Simulation summary

Within HSE06 + spin-orbit coupling, the junction between InxGa1−xAs (x = 0.3125) and In0.25Al0.75As0.25P0.75 (substrate: In0.125Ga0.875As(001)) is found to have a conduction band offset (In0.25Al0.75As0.25P0.75 relative to In0.3125Ga0.6875As) of 0.336 eV, a valence band offset (In0.3125Ga0.6875As relative to In0.25Al0.75As0.25P0.75) of 0.717 eV, a calculated band gap of In0.3125Ga0.6875As of 0.848 eV and a calculated band gap of In0.25Al0.75As0.25P0.75 of 1.90 eV.
Within HSE06 + spin-orbit coupling, the junction between In0.3125Ga0.6875As0.75Sb0.25 and AlAs1−xSbx (x = 0.4375) (substrate: InP(001)) is found to have a conduction band offset (AlAs0.5625Sb0.4375 relative to In0.3125Ga0.6875As0.75Sb0.25) of 0.680 eV, a valence band offset (In0.3125Ga0.6875As0.75Sb0.25 relative to AlAs0.5625Sb0.4375) of 0.378 eV, a calculated band gap of In0.3125Ga0.6875As0.75Sb0.25 of 0.495 eV and a calculated band gap of AlAs0.5625Sb0.4375 of 1.55 eV.
Within HSE06 + spin-orbit coupling, the junction between AlxGa1−xN (x = 0.1875) and InxGa1−xN (x = 0.25) (substrate: GaN(10−10)) is found to have a conduction band offset (In0.25Ga0.75N relative to Al0.1875Ga0.8125N) of -0.761 eV, a calculated band gap of Al0.1875Ga0.8125N of 3.50 eV and a calculated band gap of In0.25Ga0.75N of 2.43 eV.
Ge0.9375Sn0.0625/Si0.625Ge0.375 on Si0.3125Ge0.6875(001) was studied in HSE06 + spin-orbit coupling, where its conduction band offset (Si0.625Ge0.375 relative to Ge0.9375Sn0.0625) equals -0.348 eV, its valence band offset (Ge0.9375Sn0.0625 relative to Si0.625Ge0.375) equals 0.641 eV, its calculated band gap of Ge0.9375Sn0.0625 equals 0.512 eV and its calculated band gap of Si0.625Ge0.375 equals 0.805 eV.
the junction between AlxGa1−xN (x = 0.6875) and AlN (substrate: Al0.5Ga0.5N(10−10)) was studied in HSE06 + spin-orbit coupling, where its conduction band offset (AlN relative to Al0.6875Ga0.3125N) equals 0.465 eV, its calculated band gap of Al0.6875Ga0.3125N equals 4.64 eV and its calculated band gap of AlN equals 5.47 eV.
Within HSE06 + spin-orbit coupling, the junction between InxGa1−xAs (x = 0.375) and In0.1875Al0.5Ga0.3125As (substrate: In0.125Al0.875As(001)) is found to have a conduction band offset (In0.1875Al0.5Ga0.3125As relative to In0.375Ga0.625As) of 0.588 eV, a valence band offset (In0.375Ga0.625As relative to In0.1875Al0.5Ga0.3125As) of 0.354 eV, a calculated band gap of In0.375Ga0.625As of 0.788 eV and a calculated band gap of In0.1875Al0.5Ga0.3125As of 1.73 eV.
Within HSE06 + spin-orbit coupling, the junction between InxGa1−xSb (x = 0.1875) and InxAl1−xSb (x = 0.0625) (substrate: GaSb(001)) is found to have a conduction band offset (In0.0625Al0.9375Sb relative to In0.1875Ga0.8125Sb) of 0.527 eV, a valence band offset (In0.1875Ga0.8125Sb relative to In0.0625Al0.9375Sb) of 0.450 eV, a calculated band gap of In0.1875Ga0.8125Sb of 0.425 eV and a calculated band gap of In0.0625Al0.9375Sb of 1.40 eV.
Ge/Al0.25Ga0.75As on GaAs(110) was studied in HSE06 + spin-orbit coupling (remark: this method failed a lab check: barrier for electrons), where its conduction band offset (Al0.25Ga0.75As relative to Ge) equals 0.176 eV.